DFT results

Task: estimate the PET-OMAD-S (machine-learned potential) result for cubic SrTiO3 (space group Pm-3m) (-0.8% uniaxial strain along [111]).
Answer: strain-induced change in total energy 0.648 meV atom⁻¹ and uniaxial stress (+ tensile, − compressive) -2.216 GPa

Task: estimate the SevenNet-l3i5 (machine-learned potential) result for an ultrathin sheet of In₂ClBr (+2% biaxial strain in its plane).
Answer: strain-induced change in total energy 2.345 meV atom⁻¹ and average in-plane stress (tensile positive) 0.344 N/m

Task: estimate the PBEsol result for an ultrathin sheet of In₆Se₅S (+2.4% biaxial strain in its plane).
Answer: strain-induced change in total energy 8.300 meV atom⁻¹ and average in-plane stress (tensile positive) 1.561 N/m

Q: What does PBEsol give for Ba₂CaB₂O₆ (space group C2/m) (-2% biaxial strain in the (001) plane)?
A: The strain-induced change in total energy is 7.484 meV atom⁻¹ and the average in-plane normal stress (+ tensile, − compressive) is -4.284 GPa.

Q: What does PBEsol give for Al2O3 (space group R-3) (+0.8% biaxial strain in the (0001) plane)?
A: The strain-induced change in total energy is 1.828 meV atom⁻¹ and the average in-plane normal stress (+ tensile, − compressive) is 4.270 GPa.

Task: estimate the PBE result for CdInAlO₄ (space group Imma) (-1.2% biaxial strain in the (001) plane).
Answer: strain-induced change in total energy 1.926 meV atom⁻¹ and average in-plane normal stress (+ tensile, − compressive) -1.921 GPa

Q: What does rigid-ion Morse (force field) give for Sn₂SiGeO₈ (space group Pmmm) (+2% biaxial strain in the (001) plane)?
A: The strain-induced change in total energy is 14.21 meV atom⁻¹ and the average in-plane normal stress (+ tensile, − compressive) is 10.51 GPa.

Q: What does revPBE+D3(BJ) give for CaHBr (space group P4/nmm) (-1% biaxial strain in the (001) plane) (remark: doubtful: it relaxed to a cell whose proportions differ from the given one's by over 8%)?
A: The strain-induced change in total energy is 0.663 meV atom⁻¹ and the average in-plane normal stress (+ tensile, − compressive) is -0.579 GPa.